First-principles data

Crystal	System	Theory	Remark	Result
N on O's site near the interface of amorphous HfO2 on amorphous InGa3Zn2O8	2.3 Å into the amorphous InGa3Zn2O8 from interface 1, at a site bonded to 2 Ga + 1 In	DFT-HSE06	one site in one model; the glass itself may hold the carrier; includes a wider rearrangement of the stack; not converged with the cell's size; this method missed its lab check	(+1/0) charge transition level above the VBM of amorphous InGa3Zn2O8 2.31 eV; energy from the +1/0 transition level up to the amorphous InGa3Zn2O8 CBM 0.55 eV; (+1/0) charge transition level above the VBM of amorphous HfO2 1.82 eV; energy from the +1/0 transition level up to the amorphous HfO2 CBM 3.74 eV; (0/-1) charge transition level above the VBM of amorphous InGa3Zn2O8 2.53 eV; energy from the 0/-1 transition level up to the amorphous InGa3Zn2O8 CBM 0.33 eV
Ga-on-Al substitutional defect near the amorphous Al2O3/amorphous InGa3Zn2O8 heterointerface	4-coordinated site (all O) in amorphous Al2O3, 0.3 Å away from interface 2	DFT-HSE06	one site in one model; a metastable level; the glass itself may hold the carrier; this method missed its lab check	(+1/0) charge transition level above the VBM of amorphous InGa3Zn2O8 0.83 eV; energy from the +1/0 transition level up to the amorphous InGa3Zn2O8 CBM 2.03 eV; (+1/0) charge transition level above the VBM of amorphous Al2O3 0.46 eV; energy from the +1/0 transition level up to the amorphous Al2O3 CBM 4.98 eV